First-principles data

fcc Cu, Au$_{Cu}$ defect, 1 in 27; r²SCAN (remark: doubtful: it includes the strain energy of another functional's geometry); substitution energy 0.00 eV
ordered Hg$_{0.5}$Zn$_{0.5}$S [Cm], Br$_{S}$ defect (site 3 of 6), 1 in 18; DFT-LDA (remark: doubtful: it includes the strain energy of another functional's geometry); substitution energy 0.69 eV
CoV$_3$ [Pm-3n], Fe$_{Co}$ defect, 1 in 8; GGA-PBEsol; substitution energy -0.02 eV
Br$_4$CrCu [P2/m], Te$_{Br}$ defect (next to 1 Cr and 2 Cu), 1 in 16; r²SCAN (remark: doubtful: it includes the strain energy of another functional's geometry); substitution energy 1.25 eV
hexagonal La$_2$O$_3$ [P-3m1], N$_{O}$ defect (6-fold site), under +1% of biaxial strain in the (0001) plane, 1 in 18; GGA-PBE; substitution energy 5.26 eV
ordered Bi$_2$S$_{1.5}$Se$_{1.5}$ [Pm], Pb$_{Bi}$ defect (site 7 of 8), 1 in 16; DFT-LDA; substitution energy 0.37 eV
CuAu-type In$_{0.5}$Ga$_{0.5}$As, S$_{As}$ defect, 1 in 16; PBEsol+D3(BJ) (remark: doubtful: it includes the strain energy of another functional's geometry); substitution energy -0.19 eV
MoN [P6$_3$/mmc], W$_{Mo}$ defect (site 1 of 2), 1 in 16; PET-OMat-S (machine-learned potential); substitution energy 0.16 eV
CdHgSeTe [P3m1], In$_{Cd}$ defect, 1 in 9; SevenNet-0 (machine-learned potential); substitution energy -0.03 eV
pyrite CuS$_2$, Se$_{S}$ defect, 1 in 16; GGA-PBEsol; substitution energy 0.24 eV
AuGaAl [R-3m], Cu substituting for Au, 1 in 8; GGA-PBEsol (remark: doubtful); substitution energy 0.73 eV
AlNbO4 [Cmmm], Ti substituting for Nb, under +2% of biaxial strain in the (001) plane ({001} on the underlying tetragonal axes), 1 in 4; GGA-PBE; substitution energy 0.81 eV